DFT results

magnesium oxide (space group No. 225), As on the Mg site, Δμi = 0 for all elements, relative to the elemental phases by HSE06 (remark: not checked against measurements) → formation energy with Fermi level in mid gap 6.28 eV, most stable charge with Fermi level in mid gap 1 e, formation energy with Fermi level at valence band top (charge +3) -2.11 eV, formation energy with Fermi level at valence band top (charge +1) 3.02 eV, formation energy with Fermi level at valence band top (charge 0) 8.35 eV, formation energy with Fermi level at valence band top (charge -1) 14.02 eV
beta-molybdenum disilicide (space group No. 180), N on the Si site, Δμi = 0 for all elements, relative to the elemental phases by rev-vdW-DF2 with HSE06 band edges (remark: an unsure finite-size correction; not checked against measurements) → formation energy with Fermi level in mid gap 1.81 eV, most stable charge with Fermi level in mid gap -5 e
α-arsenic telluride, Zn interstitial defect, Δμi = 0 for all elements, relative to the elemental phases by HSE06 (remark: a lower state may be missing; not checked against measurements) → formation energy with Fermi level in mid gap -0.03 eV, most stable charge with Fermi level in mid gap 2 e, formation energy with Fermi level at valence band top (charge +2) -0.79 eV, formation energy with Fermi level at valence band top (charge 0) 0.05 eV
zinc-blende ZnSe (space group F-43m), Si on Zn's site, with the pure elements as reservoirs by HSE06 (remark: not checked against measurements) → formation energy with Fermi level in mid gap 2.14 eV, most stable charge with Fermi level in mid gap 2 e, formation energy with Fermi level at valence band top (charge +2) -0.28 eV, formation energy with Fermi level at valence band top (charge 0) 3.35 eV
β-Ga2O3 (space group C2/m), Er on Ga's site, on the 4i site with 6 O neighbours at a mean 2.00 Å, with the pure elements as reservoirs by HSE06 (remark: the guest's 4f shell is frozen; not checked against measurements) → formation energy with Fermi level in mid gap -3.35 eV, most stable charge with Fermi level in mid gap 0.00 e, formation energy with Fermi level at valence band top (charge 0) -3.35 eV
cubic yttrium oxide (space group No. 206), As interstitial defect, Δμi = 0 for all elements, relative to the elemental phases by HSE06 (remark: a lower state may be missing; not checked against measurements) → formation energy with Fermi level in mid gap 4.38 eV, most stable charge with Fermi level in mid gap 3 e, formation energy with Fermi level at valence band top (charge +3) -4.11 eV, formation energy with Fermi level at valence band top (charge +1) 1.69 eV, formation energy with Fermi level at valence band top (charge -1) 8.70 eV, formation energy with Fermi level at valence band top (charge -3) 16.77 eV
AlSb (space group F-43m), Cl on Sb's site, with the pure elements as reservoirs by r2SCAN+rVV10 with HSE06 band edges (remark: not checked against measurements) → formation energy with Fermi level in mid gap 0.74 eV, most stable charge with Fermi level in mid gap 0.00 e
cubic gallium antimonide, As on the Sb site, Δμi = 0 for all elements, relative to the elemental phases by rev-vdW-DF2 with HSE06 band edges (remark: an unsure finite-size correction; not checked against measurements) → formation energy with Fermi level in mid gap -0.38 eV, most stable charge with Fermi level in mid gap 0.00 e
hexagonal lanthanum oxide (space group No. 164), B on the O site, Wyckoff 1a site with 6 La + 6 O neighbours, mean distance 2.94 Å, chemical potentials set to the elemental phases by HSE06 (remark: an unsure finite-size correction; not checked against measurements) → formation energy with Fermi level in mid gap 3.63 eV, most stable charge with Fermi level in mid gap 5 e, formation energy with Fermi level at valence band top (charge +5) -9.55 eV
zincblende indium phosphide, Sc on the In site, Δμi = 0 for all elements, relative to the elemental phases by rev-vdW-DF2 with HSE06 band edges (remark: not checked against measurements) → formation energy with Fermi level in mid gap -1.37 eV, most stable charge with Fermi level in mid gap 0.00 e
wurtzite ZnO (space group P63mc), interstitial B, with the pure elements as reservoirs by rev-vdW-DF2 with HSE06 band edges (remark: a lower state may be missing; an unsure finite-size correction; not checked against measurements) → formation energy with Fermi level in mid gap -1.01 eV, most stable charge with Fermi level in mid gap 3 e
monoclinic zirconia, Co interstitial defect, Δμi = 0 for all elements, relative to the elemental phases by rev-vdW-DF2 with HSE06 band edges (remark: a lower state may be missing; not checked against measurements) → formation energy with Fermi level in mid gap 1.91 eV, most stable charge with Fermi level in mid gap 2 e